According to r2SCAN, Pd3Ag2 in P4/mmm (+2% biaxial strain in the (001) plane) has an a of 2.851 Å, a lattice parameter c of 19.58 Å, a crystal density of 11.16 g/cm^3, an avg. NN distance r_NN of 2.802 Å, a min. Pd–1NN distance of 2.750 Å and a maximum distance from Pd to its first-shell neighbors of 2.851 Å. At the r2SCAN level, Ru2RhNi2Ga5 in R-3m, No. 166 (uniaxially strained by +0.5% along [0001]) shows an a of 4.171 Å, a lattice parameter c of 25.85 Å, a crystal density of 9.861 g/cm^3, an avg. NN distance r_NN of 2.521 Å, a min. Ga–1NN distance of 2.491 Å and a maximum distance from Ga to its first-shell neighbors of 2.996 Å. At the PBEsol level, PtCo4Ni3 in Pmm2, No. 25 (+2% isotropic strain within the (010) plane) shows an a of 2.575 Å, a unit-cell edge length b of 3.419 Å, a lattice parameter c of 10.23 Å, a crystal density of 11.19 g/cm^3, an avg. NN distance r_NN of 2.451 Å and a min. Pt–1NN distance of 2.575 Å. At the PBE level, Sm3VBi5 in P63/mcm, No. 193 shows an a of 9.529 Å and a lattice parameter c of 6.528 Å.